Calculated properties

Within rVV10, C₅H₈Cl₈Ta₂O₅ (space group P2₁/c, monoclinic) is found to have a G_Hill of 5.54 GPa, a polycrystalline Young's modulus (Hill) of 14.53 GPa and a VRH Poisson's ratio of 0.311. Within PET-OMAD-S (machine-learned potential), Au1 In1 Mg2 S4 (space group Amm2, orthorhombic) is found to have a volume per atom of 23.0 Å^3/atom. Ag1 I6 Na1 (space group P1̄, triclinic) (biaxially strained by +0.75% in the (001) plane) was studied in HSE, where its length of lattice vector a equals 4.773 Å, its b lattice parameter equals 7.739 Å, its c equals 10.33 Å, its ρ_calc equals 3.952 g/cm³, its mean nearest-neighbour (NN) spacing equals 2.765 Å and its shortest bond length from I to its first coordination sphere equals 2.689 Å. As1 Rh4 Sb3 Zr4 (space group P4̄3m, cubic) was studied in M06-SX, where its theoretical lowest direct band-gap energy E_dir equals 1.663 eV. N1 Ta1 Ti1 (space group P4/nmm, tetragonal) was studied in PET-OMat-S (machine-learned potential), where its formation energy equals -0.83 eV atom⁻¹. Within GGA-PBEsol, Fe6 Mn3 Ni4 Pd2 (space group P1̄, triclinic) (remark: doubtful) is found to have a DOS within ~0.4 eV of EF of 1.318 states/eV per atom, a spin polarization ratio near the Fermi energy of -14.61 % and a maximum local spin moment of 1.647 μB. Pb2CaB6O12 (space group R-3) was studied in r²SCAN (remark: doubtful), where its electron effective mass m* equals 1.89 m₀. Nb1 Pt2 S8 Ti1 (space group C2/m, monoclinic) was studied in OFR2, where its DOS within ~0.4 eV of EF equals 0.296 states/eV per atom. Al2 Ga2 N1 P3 (space group Cm, monoclinic) was studied in HSE12s, where its volume per atom equals 17.4 Å^3/atom. Cu4 Ni1 Pt5 (space group P4/mmm, tetragonal) was studied in PET-OMat-S (machine-learned potential) (remark: without LO-TO splitting), where its highest optical phonon frequency at Γ equals 234 cm⁻¹. Within revTPSS, rock-salt YN (biaxially strained by -1% in the (111) plane) is found to have a strain energy Es of 3.680 meV per atom and a mean biaxial stress (tension positive) of -3.836 GPa. Al15 Hf5 La3 O37 (space group Cc, monoclinic) was studied in GGA-PBEsol (remark: doubtful: the cell isn't fully relaxed; without LO-TO splitting), where its highest optical phonon frequency at Γ equals 927 cm⁻¹. Within r2SCAN+rVV10, Pt1 S4 Sn1 (space group P3m1, trigonal) (biaxially strained by -2% in the (0001) plane) is found to have a hole eff. mass (directional harmonic avg.) of 1.535 m₀, a strain energy Es of 10.97 meV per atom and a mean biaxial stress (tension positive) of -4.180 GPa. Within GGA-PBEsol, InBi (space group Fm-3m) is found to have a second-order elastic constant C44 of 1.06 GPa and a VRH Poisson's ratio of 0.405. Within PET-OMat-S (machine-learned potential), In1 La6 Sn2 (space group P6̄2m, hexagonal) is found to have a volume per atom of 34.0 Å^3/atom. Within HSE, C2 Fe1 O6 Pb1 (space group R3̄m, rhombohedral) is found to have a net magnetization of 0.40 μ_B/atom. Ag4 Bi1 Cd4 (space group I4/mmm, tetragonal) was studied in GGA-PBEsol, where its DOS within ~0.2 eV of EF equals 0.277 states/eV per atom. Al1 B3 N4 (space group Cm, monoclinic) was studied in LDA, where its electron effective mass m* equals 0.70 m₀. Within PET-OMat-S (machine-learned potential), Ga3 La2 Zn5 (space group P4̄m2, tetragonal) is found to have a second-order elastic constant C44 of 42.69 GPa, a VRH Poisson's ratio of 0.289, a longitudinal wave velocity of the polycrystalline aggregate of 4.084 km/s, an aggregate shear-wave velocity VS of 2.223 km/s and a θD from the mean sound velocity of 271.8 K. Within HSE, Ta2Cr (space group I4/mmm) (-0.5% uniaxial strain along [110]) is found to have a volume per atom of 15.8 Å^3/atom. Within HSE06+D3, Br1 I3 La2 O4 Y2 (space group I4mm, tetragonal) (lattice parameters set to La₂Bi₂O₄I₃Br values) is found to have a theoretical energy band gap of 4.74 eV. Mn1 Ni4 Sb3 Y2 (space group P4̄m2, tetragonal) was studied in r²SCAN, where its volume per atom equals 18.2 Å^3/atom. Within GGA-PBEsol, Ag2 Ba1 Sn1 Zn1 (space group Imm2, orthorhombic) is found to have a formation energy of -0.30 eV atom⁻¹. Hf2 Mo1 Pt1 (space group P4/mmm, tetragonal) was studied in BEEF-vdW, where its softest optical mode frequency at q = 0 (negative if unstable) equals 82.27 cm⁻¹. Within HSE, Mg2 O4 Ti1 (space group Imma, orthorhombic) (at a pressure of 8 GPa) is found to have a theoretical energy band gap of 5.21 eV. C₆H₄ClNO₂ (space group P1, triclinic) (at a pressure of 2 GPa) was studied in r2SCAN+D3(BJ) (remark: doubtful), where its hole eff. mass (directional harmonic avg.) equals 3.450 m₀. Pd2Sn3 (space group P63/mmc) was studied in HSE (remark: without LO-TO splitting), where its highest optical phonon frequency at Γ equals 188 cm⁻¹. F1 H1 (space group Fm3̄m, cubic) (at a pressure of 1.5 GPa) was studied in HSE, where its absorption edge at α = 10 μm⁻¹ equals 5.843 eV, its optical reflectivity at a wavelength of 589 nm equals 9.187 %, its refractive index at a wavelength of 589 nm equals 1.870, its 589 nm extinction coefficient equals 0.000, its refractive index at a wavelength of 193 nm equals 2.255 and its 193 nm extinction coefficient equals 0.213. Within GGA-PBEsol, P3 Y4 (space group R3̄m, rhombohedral) (at a pressure of 4 GPa) is found to have a volume per atom of 22.9 Å^3/atom. Al2 B2 Fe2 Pd1 (space group Cmmm, orthorhombic) (-2.4% biaxial strain in (001), no Poisson relaxation) was studied in HISS, where its DOS within ~0.2 eV of EF equals 0.157 states/eV per atom, its spin polarization ratio near the Fermi energy equals -2.41 % and its maximum local spin moment equals 2.059 μB. Within r²SCAN, Al1 B1 Cu2 Se4 (space group Ama2, orthorhombic) is found to have a formation energy of -0.42 eV atom⁻¹. Ba2 O6 Sc1 Sr1 (space group Fm3̄m, cubic) (at a pressure of 8 GPa) was studied in r²SCAN, where its theoretical energy band gap equals 0.00 eV.